Calculated properties

Formula & Symmetry & System & Method & Remark & Result \\
\hline
gaseous V(OiPr)2⁺ & - & cation of: diisopropoxovanadium & ωB97M-V//ωB97X-D3(BJ) & - & 2S+1 (ground state) 3 \\
gaseous Ir(SiH3)⁻ & - & doublet, anion of: (silyl)iridium & ωB97X-D3(BJ) & - & Hirshfeld charge on Ir -0.56 e; net charge on the silyl ligand from Hirshfeld analysis -0.44 e; Hirshfeld N$_α$ − N$_β$ for the Ir atom 1.01; Hirshfeld spin population on the SiH₃ ligand -0.01 \\
bare W(110) & - & reaction AlMe2(OiPr) → AlC4H10O* + CH3* (AlMe2(OiPr) = isopropoxodimethylaluminium) at a full inhibitor layer of aniline (bound by aniline → C6H6N* + ½ H2; 2.0 per nm²), less one molecule per cell,, 1.48 nm² cell, gas at 10 Pa & transition-state theory on rev-vdW-DF2//r2SCAN+rVV10 & not checked against measurements; from a constrained structure, not a true saddle; the product can fall back, so it assumes a further step that takes 1 s; with estimated vibrations & log10 of the net rate per site in s⁻¹ at 150 °C, ignoring competing reactions 4.3; log10 of the net rate per site in s⁻¹ at 250 °C, ignoring competing reactions 4.1; log10 of the net rate per site in s⁻¹ at 350 °C, ignoring competing reactions 3.7 \\
benzene adsorbed on hydroxylated monoclinic HfO2(-111), with 2.3 terminal OH and 2.3 bridging OH per nm² & - & coverage 0.76 per nm², intact & rev-vdW-DF2//r2SCAN+rVV10 & not checked against measurements & E$_{ads}$ (negative for stable adsorption) -0.53 eV \\
Ru segregated at the Σ5 (210)[001] symmetric tilt grain boundary in fcc Rh & - & 0.81 nm² per solute atom & DFT-r2SCAN & only its sign was checked against measurements; the host has moments that may be an artifact & change in Griffith work of interfacial separation per solute atom (Rice-Wang, negative if embrittling), solute kept at the site where cleavage finds it 0.28 eV; change in ideal work of separation per area, solute remaining where cleavage leaves it 0.06 J/m^2 \\
amorphous In-Ga-Zn-O (In:Ga:Zn = 3:1:2) & - & Ga atom (bonded to 4 O at 1.81 to 1.88 Å) (the higher in coupling of 2 such), defect-free, melt-quenched sample 7 & HSE06 on r2SCAN geometries & such values missed their lab check; a learned potential made the glass & nuclear quadrupole coupling constant C_Q of ⁷¹Ga 13.9 MHz \\
perovskite CaTiO$_3$ supercell of 8 formula units with 1 Ca replaced by Ti and another 1 Ca removed & - & zero-stress geometry, most favorable configuration found, SG Pmm2 & r2SCAN+rVV10 & not checked against measurements & effective coordination number (ECoN) of Ti 5.4; greatest distance of any Ti atom from its ideal site 0.69 Å; greatest distance of any O atom from its ideal site 0.74 Å \\
hydroxylated monoclinic ZrO$_2$ (-111) facet with 4.5 μ-OH groups per nm² & - & C atom (in C7H11HfN; bonded to 3 H and N; one of 2 alike) of the adsorbed product of the step O-H* + O-Hf(C5H5)(NMe2)2* → (O)2Hf(C5H5)(NMe2)* + HNMe2 (earlier: HfCp(NMe2)3 binds at O-H and loses NMe2 as HNMe2), surface coverage 0.75 nm⁻² & HSE06 ΔSCF on r2SCAN+rVV10 geometries & its lab check passed, but had no case like this; the product may have lower forms & C 1s core-level binding energy (CLBE, from the surface's pre-adsorption vacuum level, aligned to one measured peak) 290.25 eV \\
hexagonal BN & P6$_3$mc, No. 186 & (0001) I3 (T2) stacking fault & HSE06 on r2SCAN geometries & - & electron potential-energy step across the fault, towards the cation face -0.089 eV \\
amorphous SiO2 of low density & - & one HCl molecule, at one cell's lowest site, centred 3.21 Å from the nearest atom of the undisturbed glass, closest contact H to O 1.95 Å & r2SCAN on r2SCAN+rVV10 geometries & not checked against measurements; the glass is a bond-switching model & solution energy (relative to the free gas, negative if bound) -0.19 eV \\
an isolated pair of neutral Sr atoms & - & lowest electronic state found, relative to the separate atoms & scalar-relativistic r2SCAN & not checked against measurements & potential energy of interaction with the atoms 0.3 Å apart 9122.9 eV; potential energy of interaction with the atoms 0.35 Å apart 6097.0 eV; potential energy of interaction with the atoms 0.4 Å apart 4251.7 eV; potential energy of interaction with the atoms 0.45 Å apart 3102.3 eV; potential energy of interaction with the atoms 0.5 Å apart 2265.1 eV; potential energy of interaction with the atoms 0.6 Å apart 1222.4 eV \\
gas-phase protolysis Pt(CH3)2(cod) + CH3OH → Pt(CH3O)(CH3)(cod) + CH4 & - & cod: 1,5-cyclooctadiene & transition-state theory with Eckart tunneling on ωB97M-V//ωB97X-D3(BJ) & this method missed its lab check on rates & decadic logarithm of the fraction of reactive collisions in the infinite-pressure limit at 100 °C -23.0; decadic logarithm of the fraction of reactive collisions in the infinite-pressure limit at 200 °C -19.5; decadic logarithm of the fraction of reactive collisions in the infinite-pressure limit at 300 °C -17.1; decadic logarithm of the fraction of reactive collisions in the infinite-pressure limit at 400 °C -15.4 \\
amorphous InGaZnO4 of low density (5.53 g/cm³) & - & Zn atom (bonded to 4 O; to 5 O without the defect; 3.98 Å from the defect) at an O vacancy holding one H (charge +1; as H on metal; the missing O was bonded to 1 Ga and 2 Zn; nearest metals Ga at 1.7 Å, Zn at 1.8 Å, Zn at 2.4 Å, Zn at 3.3 Å and Zn at 3.4 Å) & LAK on r2SCAN geometries & such values missed their lab check; a learned potential made the glass; the sign means little, as η is near 1 & ⁶⁷Zn quadrupolar coupling constant C_Q 22.5 MHz \\
free-standing GaSe monolayer with Ga at the Se site & - & - & DFT-HSE06 & such values missed their lab check & donor level (+/0) above E$_v$ 0.64 eV; donor level (+/0) below E$_c$ 2.21 eV; ε(+1/0) − E$_{vac}$ -5.67 eV; acceptor level (0/−) above E$_v$ 1.49 eV; acceptor level (0/−) below E$_c$ 1.35 eV; ε(0/-1) − E$_{vac}$ -4.82 eV \\
a free-standing (011) film of 8 cation layers cut from polar orthorhombic (Pca21) Hf0.5Zr0.5O2 & - & polar axis c, Hf and Zr in alternate planes, with 1 × (OH⁻ added on the positive face and H⁺ added on the negative face) per 37 Å² cell & r2SCAN+rVV10 & not checked against measurements & bulk-normalized polar displacement at the slab center (component along the bulk polarization) 106 %; magnitude of the in-plane cation off-centering relative to the anions at the slab center 0.214 Å; polar cation shift u$_⊥$ w.r.t. anions (film center, toward the + face) 0.218 Å \\
cuprite Cu$_2$O & - & substitutional Co on the Cu site & r2SCAN with HSE06 band edges & this method missed its lab check & highest stable charge q 1 e; lowest stable charge state 0.00 e \\